When a neutral Mo vacancy defect (next to 1 C and 2 N) in Ti5Mo3C2N2 [C2] (supercell size: 36 atoms, reference: pure elements) is calculated with PET-OMAD-S (machine-learned potential), the E_form is 2.90 eV. We ran DFT (PBEsol) on a neutral Bi vacancy defect in Li2MgCdBi2 [P-4m2] (supercell size: 24 atoms, reference: pure elements) and found that its E_form is 2.17 eV. We ran HSE06 hybrid DFT on a neutral Cs vacancy in Cs2LiTlCl6 [Fm-3m] (30-atom cell, from the pure elements) (remark: doubtful: it includes the strain energy of another functional's geometry) and found that its E_form is 6.49 eV. We ran MACE-MPA-0 (machine-learned potential) on neutral O in an interstitial position in Ba4Au3Al [Pmm2] (supercell size: 32 atoms, reference: pure elements) and found that its E_form is -4.96 eV.